First-principles data

[r2SCAN+rVV10 + spin-orbit coupling] F on Se's site in free-standing monolayer GeSe (puckered) (remark: such values missed their lab check): (+1/0) charge transition level above the VBM = 0.52 eV, (+1/0) charge transition level below the CBM = 1.05 eV, Fermi-level position of the +1/0 charge-state transition, with the vacuum level as zero = -4.45 eV
[HISS] quartz-type germania, point defect B_Ge, spin state with total moment 2 μB for defect charge +1 and 1 μB for defect charge 0, metastable form of the defect at charge +1 (remark: the same atoms are lower as another defect; this method missed its lab check): (+1/0) charge transition level above the VBM = 0.86 eV, (+1/0) charge transition level below the CBM = 6.05 eV
[DD-RSH-CAM] AlInP2 [P-4m2], point defect Mg_Al (remark: may be too deep; this method missed its lab check): (0/-1) charge transition level above the VBM = 0.27 eV, (0/-1) charge transition level below the CBM = 2.11 eV
[DD-r2SCAN] β-gallium(III) oxide [C2/m], Sn_Ga-Zn_Ga pair, charge-state-specific ground-state geometry (remark: the pair may not be bound; its two charges lie on unlike sites or axes; not checked against measurements): (+2/+1) charge transition level above the VBM = 1.03 eV, pressure dependence of the (+2/+1) level above E_V, d(E_T − E_V)/dP = -14 meV/GPa, rate of change with pressure of E_C − E_T for the (+2/+1) level = 59 meV/GPa
[G₀W₀@r2SCAN + r2SCAN+rVV10 relaxation energies] AlAs4In3 [P-43m], point defect Rh_Al, atomically ordered alloy (remark: spin-orbit coupling matters here, and is left out; less sure for a partly filled d or f shell; a charge may not be stable; not converged with the cell's size; not checked against measurements): (+2/+1) charge transition level above the VBM = 0.26 eV
[r²SCAN] diamond cubic Si [Fd-3m], In on Si's site next to interstitial Fe, in its lowest form at each charge (remark: one charge would lose its carrier to a band): (+1/0) charge transition level above the VBM = -0.07 eV, pressure dependence of the (+1/0) level above E_V, d(E_T − E_V)/dP = -9 meV/GPa, rate of change with pressure of E_C − E_T for the (+1/0) level = -8 meV/GPa
[HISS] zincblende cadmium telluride [F-43m], point defect Sb_Cd, total spin moment of 0 μB in the +1 charge state and 1 μB in the 0 charge state (remark: this method missed its lab check): (+1/0) charge transition level above the VBM = 1.48 eV, (+1/0) charge transition level below the CBM = 0.37 eV
[HSE] cristobalite-like germanium diselenide [I-42d], point defect Fe_i (remark: a lower state may be missing; less sure for a partly filled d or f shell; the host's gap may be too narrow; this method missed its lab check): (+2/+1) charge transition level above the VBM = 1.06 eV, (+2/+1) charge transition level below the CBM = 1.39 eV, (+1/0) charge transition level above the VBM = 1.97 eV, (+1/0) charge transition level below the CBM = 0.48 eV
[HSE] N_O in amorphous In-Ga-Zn-O (In:Ga:Zn = 2:3:1), at the oxygen site bound to gallium at 1.81 and 1.87 Å and to indium at 2.25 Å before defect formation (remark: a learned potential made the glass; not checked against measurements, and a related check on crystals missed; one site in one model): (+1/-1) charge transition level above the VBM = 1.58 eV
[HISS] 4H-silicon carbide, C_Si-F_C pair, on h-site Si and k-site C, then h-site C and h-site Si after taking an electron, spin moment 1 μB for charge -2 and 0 μB for charge -3, metastable state at charge -3 (remark: one charge is never the lowest (negative U); this method missed its lab check): (-2/-3) charge transition level above the VBM = 3.51 eV, (-2/-3) charge transition level below the CBM = 0.17 eV
[r2SCAN+rVV10 with HSE06 band edges] rhombohedral bismuth(III) selenide [R-3m], point defect Ge_Se, 6c Wyckoff site, 3 Bi neighbors, mean distance 2.85 Å (remark: spin-orbit coupling matters here, and is left out; this method missed its lab check): (+4/+3) charge transition level above the VBM = 0.44 eV, (+4/+3) charge transition level below the CBM = 0.37 eV
[r2SCAN+rVV10 with HSE06 band edges] 3R-molybdenum disulphide, point defect Bi_S, at the 3a Wyckoff position with 3 Mo nearest neighbours, average distance 2.40 Å (remark: not converged with the cell's size; spin-orbit coupling matters here, and is left out; this method missed its lab check): (0/-1) charge transition level above the VBM = 0.22 eV, (0/-1) charge transition level below the CBM = 1.21 eV
[G₀W₀@r2SCAN + r2SCAN relaxation energies] HZO [P-1], point defect Co_i, atomically ordered alloy (remark: a lower state may be missing; less sure for a partly filled d or f shell; the host's gap may be too narrow; not converged with the cell's size; not checked against measurements): (0/-1) charge transition level above the VBM = 4.53 eV
[HSE] tetragonal SrTiO3 [I4/mcm], Cd on Ti's site, net spin 1 μB at charge +1 and 0 μB at charge 0, in a metastable form at charge 0 (remark: depends on the cell's size; the host itself traps this carrier about as well; may include a distortion of the host itself): (+1/0) charge transition level above the VBM = 0.49 eV, (+1/0) charge transition level below the CBM = 2.86 eV
[r²SCAN] additional tin atom in the amorphous Ta3N5 matrix, ensemble mean over amorphous models, lowest-energy site in each (remark: not checked against measurements; a learned potential made the glass): (+4/+2) charge transition level above the VBM = 1.12 eV
[r2SCAN with HSE06 band edges] Al3InP4 [P-43m], point defect Sb_P, atomically ordered alloy (remark: the host's gap may be too narrow): (+1/0) charge transition level above the VBM = 0.19 eV, (+1/0) charge transition level below the CBM = 2.21 eV